| compound | symmetry | case | method | result |
|---|---|---|---|---|
| KSrVO4 | P212121 | at 600 K | r2SCAN | four-phonon percentage of the total scattering rate of heat-carrying phonons 21 |
| B$_5$F$_3$O$_7$Sr | Cmc2$_1$ | evaluated at temperature T = 600 K | r2SCAN | four-phonon percentage of the total scattering rate of heat-carrying phonons 13; 100 × κ$_C$/(κ$_P$ + κ$_C$) 38 |
| GaNbO$_6$Sr$_2$ | I4/m | evaluated at temperature T = 300 K | r2SCAN | four-phonon percentage of the total scattering rate of heat-carrying phonons 14; 100 × κ$_C$/(κ$_P$ + κ$_C$) 20 |
| Si | Ia$\bar{3}$ | evaluated at temperature T = 600 K | r2SCAN | four-phonon percentage of the total scattering rate of heat-carrying phonons 12 |